With PBEsol, we obtain for titanium oxydifluoride (TiOF$_2$) (No. 123) an orientationally averaged effective hole mass (harmonic average) of 0.525 m0.